Simulation summary

At the r2SCAN shifted to the HSE06 gap level, BiInO3 in R3c shows an ordinary refractive index at 589 nm of 2.36 and a c-axis refractive index at 589 nm of 2.29.

According to r2SCAN+rVV10, Zn5In2Te8 in I-4m2, #119 has a calculated energy band gap of 1.11 eV.

According to r²SCAN, MgMn5Rh6 in Immm, #71 has an orbital-resolved DOS at EF for Mn 3d (eV⁻¹ per Mn atom) of 0.43 and an orbital-resolved DOS at EF for Rh 4d (eV⁻¹ per Rh atom) of 0.76.

At the r²SCAN level, Y2Mg3Fe2 in Cmmm shows a mean atomic volume of 22.6 Å3/atom.

At the r²SCAN level, Ba2Mg12In5 in R-3m shows an E_form of -0.19 eV atom⁻¹.

According to r2SCAN+rVV10, C6H18CoHgN4S5Sb2 in P-1, #2 has a convex hull distance ΔE_hull of 88 meV/atom, a cohesive energy of the solid of 3.85 eV atom⁻¹, a D_calc of 3.15 g/cm³ and a formation energy with SOC of -0.220 eV atom⁻¹.

According to r²SCAN, Sc3Ti3In2 in Pm, #6 has an orbital-resolved DOS at EF for Sc 3d (eV⁻¹ per Sc atom) of 0.49, an orbital-resolved DOS at EF for Ti 3d (eV⁻¹ per Ti atom) of 0.59, an orbital-resolved DOS at EF for In 5s (eV⁻¹ per In atom) of 0.004 and an orbital-resolved DOS at EF for In 5p (eV⁻¹ per In atom) of 0.15.

At the r²SCAN level, Na2TiSe3 in P21/m, #11 shows an energy separation between the two highest valence bands of 0.17 eV.

According to r²SCAN, KAu(SeO4)2 in C2/m, #12 has a potassium electric field gradient (Vzz) of 2.16 ×10²¹ V/m², a K quadrupolar asymmetry parameter ηQ of 0.38, an absolute value of eQV_zz/h at the potassium nucleus of 3.14 MHz, a K NQR frequency ν_NQR (highest line) of 1.61 MHz, a selenium electric field gradient (Vzz) of -12.0 ×10²¹ V/m² and a Se quadrupolar asymmetry parameter ηQ of 0.47.

According to r²SCAN, YbCo3P2 in Pmmn, #59 has a magnetisation μ0M of 0.10 T and a degree of spin polarisation at the Fermi energy of 38 %.

According to r²SCAN, ThPuO4 in R-3m, #166 has a mean atomic volume of 13.9 Å3/atom.

According to r²SCAN, Cr4Ir5Zn in P4/mmm, #123 has a maximum spin moment within an atomic sphere of 2.63 Bohr magnetons.

According to r2SCAN+rVV10, C11H16O2 in P21 has an average Bader charge of C of 0.17 e, an average Bader charge of H of 0.03 e and an average Bader charge of O of -1.20 e.

At the r²SCAN level, Au6Ge2Bi in C2/m, #12 shows a g(EF) of 0.35 per eV per atom.

According to r²SCAN, Ca3Si4 in P63/m, #176 has a me* of 2.30 m₀.

According to HSE, Cs3KAu2Sb2 in Pm, #6 has a calculated energy band gap of 1.51 eV.